Calculated properties

BaSr2Pb2Nb4O15 (P3m1) by HSE06 (remark: doubtful: the cell and its end members may not have kept one structure) => mixing enthalpy with respect to P3m1 Ba<sub>3</sub>Pb<sub>2</sub>Nb<sub>4</sub>O<sub>15</sub> and P3m1 Sr<sub>3</sub>Pb<sub>2</sub>Nb<sub>4</sub>O<sub>15</sub> -4.350 meV/atom